HSE06 run on HfTa₅Mo₆ (Immm), (001) surface plane, 13.6-Å-thick slab finished: average DOS within approximately ±0.2 eV of the Fermi level = 0.694 states/eV per atom
AM05 run on In₂GaAl₃Sb₆ (Pm), neutral vacant Sb site (site 5 of 6), 24-atom supercell finished: computed HOMO-LUMO gap = 0.000 eV
r²SCAN run on ordered Hf₀.₃₇₅Zr₀.₅Ti₀.₁₂₅N (R-3m), S-for-N substitution (next to 3 Hf and 3 Zr), 1 in every 16 substituted finished: a-axis lattice constant = 6.453 Å, unit cell dimension c = 15.92 Å, average distance from the dopant site to its 6 nearest neighbors = 2.453 Å, volume change per atom = 3.146 %
PBEsol run on Zr₂Zn₃Al₃ (Pmmm), neutral Zn on the Zr site, 32-atom supercell, referenced to the pure elements finished: defect formation energy = 3.07 eV
LDA run on Ti₂SbS (R3m), neutral Sb self-interstitial, 52-atom supercell, referenced to the pure elements (remark: doubtful: it includes the strain energy of another functional's geometry) finished: defect formation energy = 4.36 eV
r²SCAN run on YMoO3 (Pnma), (100) surface, 11.8 Å film (remark: not the ground state) finished: surface formation energy = 1.49 J m⁻²
WC run on ordered In₀.₄Ga₀.₄Al₀.₂N (Cm), As-for-N substitution (next to 2 Ga and 2 In), 1 in every 25 substituted finished: computed largest eigenvalue gap in the neighborhood of the Fermi level = 0.420 eV, computed HOMO-LUMO gap = 0.420 eV
PBEsol run on BaLaNiBiO₆ (Cm), neutral vacant O site (site 3 of 4), 30-atom supercell finished: maximum spin magnetic moment on a single atom = 0.696 Bohr magnetons